Simulation summary

- an extra Na atom in borophosphosilicate glass with three B and two P to 14 Si, Fermi level at mid-gap: DD-PBE0 on r2SCAN geometries (remark: not checked against measurements; the glass is a bond-switching model) stable charge state q 1 e